| Compound | System | Method | Remark | Binding energy (positive if bound) relative to 2 separate atoms of interstitial H 6.8 Å into the 4H-SiC (Fermi level at the VBM of 4H-SiC) [eV] |
|---|---|---|---|---|
| Si vacancy with added 2 H near the interface of SiO2 on 4H-SiC(11-20) | interface 1, depth 2.3 Å on the 4H-SiC side | HSE06 | one site in one model; the defect moves or rebonds away from this site; a broken-symmetry spin state; not checked against measurements | 0.67 |